a-InGaZnO₄ obtained at a quenching rate of 270 K ps⁻¹, O atom (bonded to 3 In and 1 Zn at 1.99 to 2.37 Å), pristine structure from quench run 3
functional: LAK on r2SCAN geometries
remark: such values missed their lab check; a learned potential made the glass
¹⁷O NMR quadrupolar coupling parameter C_Q: -2.33 MHz

a-InGaZnO (In:Ga:Zn = 3:1:2), O atom (bonded to 2 In and 2 Zn at 1.94 to 2.18 Å), pristine structure from quench run 1
functional: r2SCAN with semicore states
remark: such values missed their lab check; a learned potential made the glass
¹⁷O NMR quadrupolar coupling parameter C_Q: 2.12 MHz

amorphous Ga-Zn oxide (Ga:Zn = 1:1), O atom (bonded to 2 Ga and 1 Zn; 3.27 Å from the defect) at an O vacancy holding one H (charge +1; as H on metal; the missing O was bonded to 1 Ga and 3 Zn; nearest metals Zn at 1.7 Å, Zn at 1.8 Å, Zn at 2.6 Å, Ga at 3.2 Å and Ga at 3.2 Å)
functional: DFT-r2SCAN
remark: such values missed their lab check; a learned potential made the glass; includes a lasting rearrangement of the glass
¹⁷O NMR quadrupolar coupling parameter C_Q: 5.70 MHz
asymmetry parameter η of the electric field gradient tensor: 0.10

amorphous In-Ga-Zn oxide (In:Ga:Zn = 1:1:2), O atom (bonded to 1 In, 1 Ga and 2 Zn; 3.27 Å from the defect) at interstitial H (charge -1; as H on metal; nearest metals Ga at 1.7 Å, In at 1.9 Å, Zn at 2.7 Å, In at 3.1 Å and Zn at 3.2 Å)
functional: DFT-r2SCAN
remark: such values missed their lab check; a learned potential made the glass; usually not the lowest form at this charge
¹⁷O NMR quadrupolar coupling parameter C_Q: -3.47 MHz
asymmetry parameter η of the electric field gradient tensor: 0.50